First-principles data

gaseous Mo(NtBu)2H⁻, triplet, anion of: bis(tert-butylimido)hydridomolybdenum by ωB97X-D3(BJ) (remark: a ground state's spin is unsure) → Hirshfeld charge q(Mo) 0.32 e, Hirshfeld charge on each tert-butylimido ligand -0.54 e, Hirshfeld charge on the terminal H atom bonded to the central Mo -0.24 e, Hirshfeld ρs(Mo) 1.90, Hirshfeld spin population on each tert-butylimido ligand 0.03, spin population (Hirshfeld) of the terminal hydrogen attached to the central molybdenum 0.03
gaseous Mo(NtBu)2Br⁺, singlet, cation of: bromobis(tert-butylimido)molybdenum by ωB97X-D3(BJ) → Hirshfeld charge q(Mo) 0.92 e, Hirshfeld charge on each tert-butylimido ligand 0.08 e, Hirshfeld charge q(Br) -0.07 e
gaseous MoSCl⁻, quintet, anion of: chlorosulfidomolybdenum by ωB97X-D3(BJ) → Hirshfeld charge q(Mo) 0.08 e, Hirshfeld charge q(S) -0.64 e, Hirshfeld charge q(Cl) -0.44 e, Hirshfeld ρs(Mo) 3.79, Hirshfeld ρs(S) 0.09, Hirshfeld ρs(Cl) 0.12
gaseous MoCl4(NCMe)2, name: bis(acetonitrile)tetrachloromolybdenum by ωB97X-D3(BJ) → Hirshfeld charge q(Mo) 0.58 e, Hirshfeld charge on each Cl atom -0.28 e, Hirshfeld charge on each acetonitrile ligand 0.27 e, Hirshfeld ρs(Mo) 1.54, Hirshfeld spin population on each Cl atom 0.08, Hirshfeld spin population on each acetonitrile ligand 0.07
gaseous MoO(NH2)2, name: diamidooxomolybdenum by ωB97X-D3(BJ) (remark: a ground state's spin is unsure) → Hirshfeld charge q(Mo) 0.56 e, Hirshfeld charge q(O) -0.36 e, Hirshfeld q(NH2) per ligand -0.10 e
gaseous MoO2Cl(OiPr)⁺, doublet, cation of: chloro(isopropoxo)dioxomolybdenum by ωB97X-D3(BJ) (remark: the ion is at best metastable) → Hirshfeld charge q(Mo) 1.01 e, q_Hirshfeld of each terminal O on the central Mo -0.25 e, Hirshfeld charge q(Cl) -0.06 e, Hirshfeld charge q(OiPr) 0.55 e, Hirshfeld ρs(Mo) -0.02, Hirshfeld spin population per terminal O on the central Mo 0.03
gaseous MoCl5(NHMe2)⁻, triplet, anion of: pentachloro(dimethylamine)molybdenum by ωB97X-D3(BJ) → Hirshfeld charge q(Mo) 0.53 e, lowest Hirshfeld partial charge on any Cl atom -0.36 e, highest net charge on an individual chlorine atom from Hirshfeld population analysis -0.27 e, Hirshfeld charge on the dimethylamine ligand 0.04 e, Hirshfeld ρs(Mo) 1.64, lowest spin population on an individual chlorine atom from Hirshfeld analysis 0.04
gaseous MoCl(OEt)⁺, quartet, cation of: chloro(ethoxo)molybdenum by ωB97X-D3(BJ) → Hirshfeld charge q(Mo) 0.92 e, Hirshfeld charge q(Cl) -0.06 e, q_Hirshfeld(OEt) 0.14 e, Hirshfeld ρs(Mo) 2.90, Hirshfeld ρs(Cl) 0.08, Hirshfeld spin population on the ethoxy ligand 0.02
gaseous MoCp2Br2⁻, doublet, in loosely held pieces, anion of: dibromobis(cyclopentadienyl)molybdenum by ωB97X-D3(BJ) → Hirshfeld charge q(Mo) 0.47 e, lowest Hirshfeld partial charge on any Br atom -0.73 e, highest net charge on an individual bromine atom from Hirshfeld population analysis -0.33 e, Hirshfeld ρs(Mo) 0.76, lowest spin population on an individual bromine atom from Hirshfeld analysis 0.00, maximum Hirshfeld net spin (α − β) at any one bromine centre 0.08
gaseous Mo(NtBu)Cl2⁺, doublet, cation of: (tert-butylimido)dichloromolybdenum by ωB97X-D3(BJ) → Hirshfeld charge q(Mo) 0.87 e, Hirshfeld charge on the NtBu ligand 0.22 e, Hirshfeld charge on each Cl atom -0.04 e, Hirshfeld ρs(Mo) 0.98, net spin on the NC(CH₃)₃ ligand by Hirshfeld partitioning -0.07, Hirshfeld spin population on each Cl atom 0.05
gaseous MoO(NMe2), name: (dimethylamido)oxomolybdenum by ωB97X-D3(BJ) → Hirshfeld charge q(Mo) 0.51 e, Hirshfeld charge q(O) -0.41 e, Hirshfeld group charge q(NMe₂) -0.10 e, Hirshfeld ρs(Mo) 2.84, Hirshfeld ρs(O) 0.06, NMe2 Hirshfeld spin population 0.10
gaseous Mo(CO)2(PMe3)⁺, doublet, cation of: dicarbonyl(trimethylphosphine)molybdenum by ωB97X-D3(BJ) → Hirshfeld charge q(Mo) 0.59 e, Hirshfeld charge per carbonyl ligand -0.04 e, Hirshfeld charge on the trimethylphosphine ligand 0.49 e, Hirshfeld ρs(Mo) 0.80, Hirshfeld spin population on each CO ligand 0.07, spin population on PMe₃ (Hirshfeld) 0.07
gaseous MoHF3⁻, quartet, anion of: trifluorohydridomolybdenum by ωB97X-D3(BJ) → Hirshfeld charge q(Mo) 0.42 e, Hirshfeld charge q(H) -0.20 e, Hirshfeld charge on each F atom -0.41 e, Hirshfeld ρs(Mo) 2.65, Hirshfeld ρs(H) 0.04, Hirshfeld spin population on each F atom 0.11
gaseous MoO2FCl⁺, doublet, cation of: chlorofluorodioxomolybdenum by ωB97X-D3(BJ) → Hirshfeld charge q(Mo) 1.17 e, lowest Hirshfeld partial charge on any O atom -0.11 e, highest net charge on an individual oxygen atom from Hirshfeld population analysis -0.03 e, Hirshfeld charge q(F) -0.12 e, Hirshfeld charge q(Cl) 0.08 e, Hirshfeld ρs(Mo) -0.13
gaseous Mo(acac)⁻, quintet, anion of: (acetylacetonato)molybdenum by ωB97X-D3(BJ) (remark: a ground state's spin is unsure) → Hirshfeld charge q(Mo) -0.10 e, stockholder (Hirshfeld) charge of the coordinated acetylacetonate -0.91 e, Hirshfeld ρs(Mo) 4.56, Hirshfeld spin population on the acetylacetonato ligand -0.56
gaseous Mo(MeCp), name: (methylcyclopentadienyl)molybdenum by ωB97X-D3(BJ) → Hirshfeld charge q(Mo) 0.18 e, MeCp Hirshfeld charge -0.18 e, Hirshfeld ρs(Mo) 4.63, Hirshfeld spin population (Nα − Nβ) of the CpMe moiety 0.37
gaseous MoMe6⁻, doublet, anion of: hexamethylmolybdenum by ωB97X-D3(BJ) → Hirshfeld charge q(Mo) 0.64 e, Hirshfeld charge on each CH3 ligand -0.27 e, Hirshfeld ρs(Mo) 0.91, Hirshfeld spin density on each methyl ligand 0.01
gaseous Mo(CO)2(NO)⁻, singlet, anion of: dicarbonyl(nitrosyl)molybdenum by ωB97X-D3(BJ) → Hirshfeld charge q(Mo) 0.20 e, Hirshfeld charge per carbonyl ligand -0.35 e, Hirshfeld charge on the nitrosyl ligand -0.51 e
gaseous MoCl(OEt), name: chloro(ethoxo)molybdenum by ωB97X-D3(BJ) → Hirshfeld charge q(Mo) 0.49 e, Hirshfeld charge q(Cl) -0.30 e, q_Hirshfeld(OEt) -0.19 e, Hirshfeld ρs(Mo) 3.72, Hirshfeld ρs(Cl) 0.13, Hirshfeld spin population on the ethoxy ligand 0.15
gaseous Mo(CO)(NO)⁻, singlet, anion of: carbonyl(nitrosyl)molybdenum by ωB97X-D3(BJ) → Hirshfeld charge q(Mo) -0.20 e, Hirshfeld (stockholder) charge of bound CO -0.36 e, Hirshfeld charge on the nitrosyl ligand -0.44 e
gaseous Mo(N2)⁻, sextet, anion of: (dinitrogen)molybdenum by ωB97X-D3(BJ) → Hirshfeld charge q(Mo) -0.96 e, Hirshfeld charge on the dinitrogen ligand -0.04 e, Hirshfeld ρs(Mo) 5.00, Hirshfeld spin population on the dinitrogen ligand 0.00
gaseous Mo(cod)(CO)⁺, doublet, cation of: carbonyl(1,5-cyclooctadiene)molybdenum by ωB97X-D3(BJ) → Hirshfeld charge q(Mo) 0.71 e, Hirshfeld charge on the 1,5-cyclooctadiene ligand 0.30 e, Hirshfeld (stockholder) charge of bound CO 0.00 e, Hirshfeld ρs(Mo) 0.95, Hirshfeld spin population on the 1,5-cyclooctadiene ligand 0.05, Hirshfeld spin density on the CO ligand 0.00
gaseous MoMeF⁻, sextet, anion of: fluoro(methyl)molybdenum by ωB97X-D3(BJ) (remark: a ground state's spin is unsure) → Hirshfeld charge q(Mo) 0.01 e, Hirshfeld charge on the CH₃ ligand -0.51 e, Hirshfeld charge q(F) -0.50 e, Hirshfeld ρs(Mo) 4.72, Hirshfeld spin population ρs(CH₃) 0.17, Hirshfeld ρs(F) 0.10
gaseous Mo(cod)⁺, quartet, cation of: (1,5-cyclooctadiene)molybdenum by ωB97X-D3(BJ) (remark: a ground state's spin is unsure) → Hirshfeld charge q(Mo) 0.72 e, Hirshfeld charge on the 1,5-cyclooctadiene ligand 0.28 e, Hirshfeld ρs(Mo) 2.72, Hirshfeld spin population on the 1,5-cyclooctadiene ligand 0.28